Simulation summary

Formula  Symmetry  Theory  Result  measured
LuSb3O9  Cc, No. 9  r2SCAN+rVV10  crystal density 6.72 g/cm3; decomposition energy (negative if stable) 213 meV atom⁻¹; cohesive energy Ec 4.76 eV per atom  -
rock-salt MgSe  Fm-3m  AFQMC on cohesion (with the RPA's size correction)  atomisation energy per atom calculated with AFQMC 3.59 eV per atom; fraction of the cohesive energy due to electron correlation 34 %  MgSe (phase not stated): cohesive energy = 662 kJ/mol (heats of formation)